rhombohedral F6RaSn [R-3, No. 148], neutral missing fluorine atom, 24-atom cell by PBEsol (remark: doubtful: two programs disagree under PBEsol) => largest spin moment on one atom 0.156 μB
(11-20) rhombohedral La2MgO6V surface [R-3, No. 148], 5.5 Å film by HISS (remark: doubtful: the result may have an error that comes from the set-up or the analysis) => largest spin moment on one atom 0.787 μB